Computed values

Al6NP4As (space group P3m1); PET-OMAD-S (machine-learned potential); volume per atom 19 Å3/atom
Nb2TaMo4 (space group R3m); SevenNet-l3i5 (machine-learned potential); B0 232 GPa
Pb2ScTaO6 (space group P4/mmm); r2SCAN meta-GGA; theoretical direct band gap 2.450 eV
La2Ag3Si (space group Pmm2); DFT (PBEsol) (remark: without LO-TO splitting); highest optical phonon frequency at Γ 276 cm^-1